First-principles data

At the r2SCAN+rVV10 level, Ti₄CaSrBa₂O₁₂ (I4/mmm, tetragonal) ((110) biaxial strain, ε = -2%) shows a strain energy Es of 11.91 meV atom⁻¹ and an average in-plane stress (tensile positive) of -8.204 GPa.
At the LAK level, trimagnesium diantimonide (P3̄m1, trigonal) ((101̄0) biaxial strain, ε = -3%) shows a strain energy Es of 11.81 meV atom⁻¹ and an average in-plane stress (tensile positive) of -2.464 GPa.
According to GFN1-xTB (tight binding), CaF2-type cobalt disilicide ((001) biaxial strain, ε = -1.2%) has a strain energy Es of 1.710 meV atom⁻¹ and an average in-plane stress (tensile positive) of -1.702 GPa.
According to DFT-r2SCAN, palmierite-type strontium orthovanadate (+2.4% uniaxial deformation along [0001], cell otherwise fixed) has a strain energy Es of 5.000 meV atom⁻¹ and a longitudinal stress in uniaxial tension (+) or compression (−) of 4.551 GPa.
At the PET-OMAD-S+D3(BJ) (machine-learned potential) level, AlGa₂As₃ (P3m1, trigonal) ((0001) biaxial strain, ε = +3%) shows a strain energy Es of 18.07 meV atom⁻¹ and an average in-plane stress (tensile positive) of 4.169 GPa.
At the DFT-PBEsol level, rutile-type tungsten(IV) oxide ((001) biaxial strain, ε = +2.4%) shows a strain energy Es of 26.17 meV atom⁻¹ and an average in-plane stress (tensile positive) of 15.78 GPa.
At the rigid-ion Morse (force field) level, Ti₂CaBaO₆ (P4/mmm, tetragonal) (+1.5% biaxial strain in (001), no Poisson relaxation) shows a strain energy Es of 6.265 meV atom⁻¹ and an average in-plane stress (tensile positive) of 5.273 GPa.
At the DFT-PBE level, hafnium(IV) oxide (Pbca, orthorhombic) ((001) biaxial strain, ε = +2.4%) (remark: doubtful) shows a strain energy Es of 17.16 meV atom⁻¹.
According to PET-OMat-S (machine-learned potential), MnCoPt3Ni3 (P-4m2) (-2.25% biaxial strain in the (001) plane) has a strain energy Es of 11.28 meV atom⁻¹ and an average in-plane stress (tensile positive) of -6.387 GPa.
At the DFT-PBEsol level, TaSc₃O₇ (C222₁, orthorhombic) ((010) biaxial strain, ε = +0.8%) shows a strain energy Es of 1.308 meV atom⁻¹ and an average in-plane stress (tensile positive) of 2.588 GPa.
According to AM05, cadmium(II) telluride (+1.2% [001] uniaxial strain) has a strain energy Es of 0.340 meV atom⁻¹ and a longitudinal stress in uniaxial tension (+) or compression (−) of 0.311 GPa.
According to PET-MAD-S 1.6 (machine-learned potential), TaW3Si8 (C2/m) (+3% uniaxial strain along [100], other dimensions held) has a strain energy Es of 16.04 meV atom⁻¹ and a longitudinal stress in uniaxial tension (+) or compression (−) of 12.39 GPa.
At the SevenNet-l3i5+D3(BJ) (machine-learned potential) level, SnPtS2Se2 (P3m1) (+2.25% shear strain between [11-20] and [0001]) shows a strain energy Es of 0.712 meV atom⁻¹ and a shearing stress (τ) of 0.488 GPa.
According to PET-OMAD-S (machine-learned potential), B2 ZnAg (+1% [111] uniaxial strain) has a strain energy Es of 0.700 meV atom⁻¹ and a longitudinal stress in uniaxial tension (+) or compression (−) of 1.464 GPa.
According to PET-MAD-S 1.6 (machine-learned potential), TiZrHfN₃ (Imm2, orthorhombic) (+1.6% biaxial strain in (001), no Poisson relaxation) has a strain energy Es of 9.197 meV atom⁻¹ and an average in-plane stress (tensile positive) of 7.927 GPa.
At the DFT-PBE level, AgCuAu2Sn2 (Immm) (+1% biaxial strain in the (010) plane) (remark: doubtful) shows a strain energy Es of 0.958 meV atom⁻¹.
According to SevenNet-0 (machine-learned potential), SnGa₂Cd₃O₈ (Cm, monoclinic) ((001) biaxial strain, ε = +1.2%) has a strain energy Es of 1.928 meV atom⁻¹ and an average in-plane stress (tensile positive) of 1.923 GPa.
According to PET-MAD-S 1.6+D3(BJ) (machine-learned potential), Mo₂S₃Se (C2/m, monoclinic) ((100) biaxial strain, ε = -0.8%) has a strain energy Es of 2.146 meV atom⁻¹ and an average in-plane stress (tensile positive) of -2.296 GPa.
According to rigid-ion Morse (force field), scandium orthoaluminate (R3m, rhombohedral) (-2% [112̄0] uniaxial strain) has a strain energy Es of 2.979 meV atom⁻¹ and a longitudinal stress in uniaxial tension (+) or compression (−) of -4.689 GPa.
At the PBEsol+D3(BJ) level, Bi₄AsO₄I (C2/m, monoclinic) (+2.25% [100] uniaxial strain) shows a strain energy Es of 2.870 meV atom⁻¹ and a longitudinal stress in uniaxial tension (+) or compression (−) of 2.104 GPa.
At the PBEsol+D3(BJ) level, trigonal elemental selenium (P3₂21, trigonal) ((101̄0) biaxial strain, ε = +0.8%) shows a strain energy Es of 0.851 meV atom⁻¹ and an average in-plane stress (tensile positive) of 0.785 GPa.
According to PET-OMAD-S (machine-learned potential), Al₄Ti₈CN₃ (P2/m, monoclinic) ((001) biaxial strain, ε = +3%) has a strain energy Es of 20.93 meV atom⁻¹ and an average in-plane stress (tensile positive) of 8.241 GPa.
According to MACE-MPA-0+D3(BJ) (machine-learned potential), thortveitite-type zinc pyrovanadate (-3.6% uniaxial deformation along [100], cell otherwise fixed) has a strain energy Es of 7.668 meV atom⁻¹ and a longitudinal stress in uniaxial tension (+) or compression (−) of -5.928 GPa.
At the PET-OMAD-S+D3(BJ) (machine-learned potential) level, Bi₂Mg₂Ba (P3̄m1, trigonal) ((0001) biaxial strain, ε = -1.5%) shows a strain energy Es of 3.149 meV atom⁻¹ and an average in-plane stress (tensile positive) of -1.039 GPa.